Computed values

At the PBEsol + non-self-consistent spin-orbit coupling on rescaled r2SCAN geometries level, a free-standing 0.81 nm diameter [111] nanowire of RuAl (space group Pm-3m) (20 atoms per repeat, as Al10Ru10) (remark: functionals differ widely on its moments) shows a Fermi-level DOS per atom of 1.03 states/(eV atom).
According to harmonic transition-state theory on optB88-vdW//rev-vdW-DF2, the reaction SiHBr* → SiBr* + H* on Si-terminated tetragonal WSi2(112) (remark: the same calculation in rev-vdW-DF2 missed its lab check on barriers; the barrier may be too low, as DFT didn't follow the whole path) has a log10 of the reverse rate constant in s⁻¹ at 300 °C, per site at unit coverages of 6.3.